Calculated properties

Al3Nb [I4/mmm], Ni on Nb's site, D022 structure
functional: DFT (r2SCAN)
remark: not checked against measurements
formation energy relative to that of Ni's most stable site (extreme Al-rich limit, where a native defect costs no energy): 0.00 eV
formation energy relative to that of Ni's most stable site (extreme Nb-rich limit, where a native defect costs no energy): 2.44 eV
formation energy relative to that of Ni's most stable site (chemical potentials midway between their two extremes): 0.25 eV

W (wolfram) [Im-3m], N interstitial at the (112) coherent twin boundary
functional: DFT (r2SCAN)
remark: not checked against measurements; may not be converged with the cell's size
segregation energy (on the lowest site in the fault, negative if bound): -1.751 eV

near-interface regular oxygen atom, a-Al2O3 on a-InGaZnO4, 1.5 Å into the amorphous InGaZnO4 from interface 1, total charge +1, reaction: O-H → H on another O, sought towards the channel's middle
functional: DFT (r2SCAN)
remark: one path at one site in one model; not checked against measurements
forward barrier: 0.73 eV
reverse barrier: 0.32 eV
reaction energy (final less initial state): 0.41 eV

CH2⁻ formation through loss of neutral CH in DEA to gaseous C2H3, parent molecule: vinyl radical
functional: r²SCAN-D4//ωB97X-D3(BJ)
remark: not checked against measurements
thermochemical threshold energy at 0 K: 6.59 eV

α-cristobalite SiO2(101) with 4.9 single silanols per nm², V atom (bonded to O and 3 Cl, and to O of the surface) of intact adsorbed VOCl3, coverage 0.61 per nm²
functional: r²SCAN ΔSCF on r²SCAN+rVV10 geometries
remark: not checked against measurements; less sure, as electrons probably drifted into a level that the hole pulls down; less sure for a transition metal in a compound
core-level V 2p3/2 binding-energy shift (relative to V bonded to O and 3 Cl in gaseous VOCl3): -0.80 eV
final-state (screening) part of the V 2p3/2 shift (relative to V bonded to O and 3 Cl in gaseous VOCl3): -0.96 eV

tetragonal (P42/nmc) ZrO2 with Mg on 3.12% of the cation sites and compensating vacancies on 1.56% of the O sites, clamped to the polar phase's (111) plane at -1% biaxial strain, in its own lowest orientation, one quasi-random Zr31MgO63 cell
functional: DFT (r2SCAN)
remark: not checked against measurements
calculated band gap (counting any defect levels): 4.5 eV

the reaction Ti(N(CH3)2)3(Cp)* → Ti(cyclo[CCHCHCHCH])(N(CH3)2)3* + H* on Si-terminated TiSi(210) (axes b < c < a)
functional: rev-vdW-DF2
remark: the barrier may be too low, as DFT didn't follow the whole path
C-H distance in the transition state (breaking bond): 1.50 Å
magnitude of the transition state's imaginary frequency (rigid slab): 665 cm-1
net Bader charge on the adsorbate in the transition state: -0.74 e
zero-point correction to the forward barrier: -0.19 eV

conversion of the ring species cyclo[CCHCHCHCHCH]* to cyclo[CCCHCHCHCH]* with release of H* onto Rh(211)
functional: r²SCAN+rVV10//rev-vdW-DF2
remark: the same calculation in rev-vdW-DF2 missed its lab check; the slab's lower magnetic state isn't used
activation barrier from the adsorbed reactant: 0.81 eV

surface-bound SiH3SiH2 on silicon-terminated tetragonal MoSi2(112)
functional: optB88-vdW//rev-vdW-DF2
remark: the same calculation in rev-vdW-DF2 missed its lab check
formation energy (against SiH4(g) and H2(g)): -0.94 eV

the reaction CH3* → CH2* + H* on Si-terminated ZrSi2(021) (axes c < a < b)
functional: RPBE//rev-vdW-DF2
remark: not checked against measurements
reaction energy (each species adsorbed separately): 0.39 eV

gas-phase ion-pair formation e⁻ + SiH2Et → SiH2⁻ + C2H5⁺ + e⁻
functional: CCSD(T)//ωB97X-D3(BJ)
remark: not checked against measurements
thermochemical threshold energy at 0 K: 9.59 eV

activated complex for nitrogen diffusion into the (111) face of copper, 2.0 N atoms/nm², between its most stable site on the surface and that up to 2.15 Å deep
functional: rev-vdW-DF2
height of N above the clean surface's top atoms: 0.10 Å
distance from N to the nearest Cu: 1.77 Å
Bader charge of N: -0.98 e